dibarium silicide (Fm-3m), (111) face, 9.3 Å thick film; r2SCAN; mean nearest-neighbour (NN) spacing 3.474 angstrom; slab thickness between the outermost nuclei 7.098 angstrom; shortest nearest-neighbor distance 3.464 angstrom
Ba2TiNbS6 (P-3m1), (10-10) surface, 17.3 Å film; LDA; mean nearest-neighbour (NN) spacing 2.553 angstrom; slab thickness between the outermost nuclei 15.58 angstrom; shortest nearest-neighbor distance 2.341 angstrom
wurtzite GaN (P63mc), (10-10) surface, 5.5 Å film; PBEsol; mean nearest-neighbour (NN) spacing 1.843 angstrom; slab thickness between the outermost nuclei 3.634 angstrom; shortest nearest-neighbor distance 1.818 angstrom
MnCdTe2 (Pmn21), (100) face, 4.6 Å thick film; PBE (remark: not the ground state); mean nearest-neighbour (NN) spacing 2.701 angstrom; slab thickness between the outermost nuclei 2.838 angstrom; shortest nearest-neighbor distance 2.673 angstrom